[GFN1-xTB (tight binding)] GaAs (P6_3/mmc): bulk modulus = 65 GPa; vs experimental value: GaAs (F-43m): bulk modulus = 74.9 GPa (300 K)
[CHGNet 0.3.0 (machine-learned potential)] LaCuHf2O6 (P4/mmm): bulk modulus = 175 GPa